r²SCAN run on interstitial oxygen in amorphous InGaZnO₄, charge -1, with O bonded to Ga at 1.93 Å, Ga at 2.00 Å, In at 2.12 Å (remark: a learned potential made the glass) finished: Bader charge of that O = -1.01 e
r²SCAN run on O interstitial in amorphous In-Ga-O (In:Ga = 1:2), charge -1, with O bonded to Ga at 2.03 Å, In at 2.09 Å, In at 2.12 Å (remark: a learned potential made the glass) finished: Bader charge of that O = -0.99 e
r²SCAN run on O interstitial in amorphous In-Ga-O (In:Ga = 1:5), charge -1, with O bonded to Ga at 1.88 Å, Ga at 1.89 Å, Ga at 2.00 Å (remark: a learned potential made the glass) finished: Bader charge of that O = -1.28 e
r²SCAN run on O interstitial in amorphous In-Ga-O (In:Ga = 3:1), charge -1, with O bonded to Ga at 1.90 Å, Ga at 2.08 Å, In at 2.14 Å, In at 2.49 Å (remark: a learned potential made the glass) finished: Bader charge of that O = -1.08 e
r²SCAN run on interstitial oxygen in amorphous Ga₂O₃, charge -1, with O bonded to Ga at 1.87 Å, Ga at 1.98 Å (remark: a learned potential made the glass) finished: Bader charge of that O = -0.87 e
r²SCAN run on interstitial O in amorphous In-Ga-Zn oxide (In:Ga:Zn = 2:1:3), charge -1, with O bonded to In at 2.11 Å, In at 2.15 Å (remark: a learned potential made the glass) finished: Bader charge of that O = -0.88 e
r²SCAN run on O_i defect in amorphous In-Ga-Zn oxide, cation ratio In:Ga:Zn = 1:3:2, charge -1, with O bonded to Zn at 1.88 Å, Ga at 1.95 Å, In at 2.14 Å (remark: a learned potential made the glass) finished: Bader charge of that O = -1.12 e
r²SCAN run on O interstitial in amorphous In-Zn-O (In:Zn = 1:3), charge -1, with O bonded to Zn at 1.92 Å, In at 2.10 Å, In at 2.11 Å, Zn at 2.12 Å (remark: a learned potential made the glass) finished: Bader charge of that O = -1.13 e
r²SCAN run on O_i defect in amorphous In-Ga-Zn oxide, cation ratio In:Ga:Zn = 5:1:6, charge -1, with O bonded to Ga at 2.00 Å, Zn at 2.15 Å, In at 2.29 Å (remark: a learned potential made the glass) finished: Bader charge of that O = -0.93 e
r²SCAN run on O interstitial in amorphous Ga-Zn-O (Ga:Zn = 5:1), charge -1, with O bonded to Ga at 1.84 Å, Zn at 2.02 Å, Zn at 2.07 Å (remark: a learned potential made the glass) finished: Bader charge of that O = -1.10 e
r²SCAN run on O interstitial in amorphous In-Ga-O (In:Ga = 2:1), charge -1, with O bonded to Ga at 1.89 Å, In at 2.19 Å, In at 2.28 Å (remark: a learned potential made the glass) finished: Bader charge of that O = -1.05 e
r²SCAN run on interstitial O in amorphous Ga-Zn oxide (Ga:Zn = 1:1), charge -1, with O bonded to Ga at 1.91 Å, Ga at 1.97 Å, Zn at 2.04 Å (remark: a learned potential made the glass; a lower form of another sort isn't counted) finished: Bader charge of that O = -1.07 e